DFT results

r2SCAN meta-GGA run on interstitial Cu in p-OSG (SiCOH), CH3/Si = 2/3, energetically preferred site of each cell, arithmetic mean over cells (remark: not checked against measurements; the glass is a bond-switching model; inside a band) finished: transition level above valence band (+2/+1) = -0.27 eV
HSE06 hybrid DFT run on 4H-SiC (P63mc), interstitial C next to interstitial O, 4H polytype, charge -1, spin 1/2, about Cs symmetry, nucleus: Si with 4 C at 1.83 to 1.89 Å, 2.61 Å from the atom with the most spin, mean of 2 alike (remark: the isotropic part lacks core polarization) finished: principal ²⁹Si hyperfine value (smallest in size) = -94.7 MHz, principal ²⁹Si hyperfine value (middle in size) = -95.6 MHz, principal ²⁹Si hyperfine value (largest in size) = -118 MHz
r2SCAN+rVV10 run on a-SiO2, one He atom, saddle point at a single cell's diffusion bottleneck, in an Si7O7 ring, centered 2.29 Å from the closest atom of the guest-free glass, closest contact d(He–O) = 2.38 Å (remark: a learned potential made the glass) finished: Bader charge of He = -0.02 e, largest displacement of an atom of the glass = 0.12 Å, strain energy of the glass = 0.03 eV
LAK + Boltzmann transport with a constant mean free path run on Al3Ni2Lu (P6/mmm, hexagonal), r2SCAN lattice parameters and atomic positions (remark: the same calculation in r2SCAN missed its lab check; the mean Hall coefficient's sign depends on the scattering that is assumed) finished: ordinary weak-field Hall coefficient at 295 K (negative if electron-like) (field along a) = 0.466 ×10⁻¹⁰ m³/C, ordinary weak-field Hall coefficient at 295 K (negative if electron-like) (field along c) = -11.6 ×10⁻¹⁰ m³/C, ordinary weak-field Hall coefficient at 295 K (negative if electron-like) (averaged over directions) = -3.57 ×10⁻¹⁰ m³/C
HSE06 hybrid DFT run on polar orthorhombic (Pca21) Hf0.75Zr0.25O2 with Sc on 6.25% of the cation sites and compensating vacancies on 1.56% of the O sites, stress-free, one quasi-random Hf23Zr7Sc2O63 cell (remark: not checked against measurements) finished: Hill bulk modulus = 214 GPa, Hill shear modulus = 110 GPa
r2SCAN ΔSCF run on a-InGaZnO (In:Ga:Zn = 3:1:1), Ga atom (neighbours O at 1.84, 1.87, 1.87, 1.98 and 2.20 Å; nearest metal Ga at 2.96 Å), no defects, quench #2 (remark: not checked against measurements; a learned potential made the glass) finished: core-level Ga 2p binding-energy shift (relative to its element's mean in the defect-free film) = 0.11 eV
PBE0-D3(BJ)//ωB97X-D3(BJ) run on gas-phase dissociative ionization e⁻ + IMe → C4H5N2 (SMILES C[N+]1=[C-][N]C=C1) + CH3⁺ + 2 e⁻, parent molecule: 1,3-dimethylimidazol-2-ylidene finished: thermochemical threshold energy at 0 K = 13.12 eV
r2SCAN+rVV10 run on a-Al2SiO5, reaction Si-O + NH3 → Si-NH2 + H-O of one molecule with one Si-O bond, at one 1.6 Å bond picked for a low product, with the attacked Si bonded to 4 O, and the leaving O to 1 Si and 1 Al at an angle of 156° to the bond, at the transition state (remark: a learned potential made the glass; other bonds change too; the highest of 3 saddles; a higher saddle may lie on the way) finished: distance from the attacked Si to the leaving O = 1.89 Å, distance from the attacked Si to the molecule's N = 1.93 Å, distance from the molecule's N to the transferred H = 1.05 Å, distance from the leaving O to the transferred H = 2.41 Å
harmonic transition-state theory on RPBE//rev-vdW-DF2 run on SiHCH3* → SiCH3* + H* on Co/Si-terminated CoSi2(110) finished: log10 of the forward rate constant in s⁻¹ (200 °C) = 12.5, log10 of the forward rate constant in s⁻¹ (300 °C) = 12.7, log10 of the forward rate constant in s⁻¹ (400 °C) = 12.8, log10 of the backward rate constant in s⁻¹ (300 °C, per site at unit coverages) = 9.1
HSE06 on r2SCAN geometries run on amorphous InGaZnO4 (cooled at 270 K/ps), H atom (of a hydroxyl; nearest O at 0.967 and 2.42 Å; its O has Zn at 1.95 Å (which has 4 O), Zn at 2.24 Å (5 O), In at 2.25 Å (6 O)) at interstitial H (charge -1; as a hydroxyl; nearest metals Zn at 2.4 Å, Zn at 2.4 Å, In at 2.5 Å, Ga at 2.6 Å and In at 2.6 Å) (remark: such values missed their lab check, which had only other elements; a learned potential made the glass; metals trap two of the electrons, and in HSE06 such forms are almost never as stable as charge +1) finished: quadrupole coupling C_Q of ²H = 0.297 MHz, field-gradient asymmetry η = 0.02
r2SCAN meta-GGA run on rutile (TiO2), Cr replacing Ti (Cr_{Ti}) finished: local moment on the Cr atom (charge -1, in its PAW sphere) = 2.56 μB
ωB97X-D3(BJ) run on gaseous InHEt, name: ethylhydridoindium finished: Hirshfeld charge on the In atom = 0.34 e, Hirshfeld charge on the lone H on the central In = -0.16 e, Hirshfeld charge on the ethyl ligand = -0.17 e, Hirshfeld spin population on the In atom = 0.71, Hirshfeld spin population on the lone H on the central In = 0.11, Hirshfeld spin population on the ethyl ligand = 0.18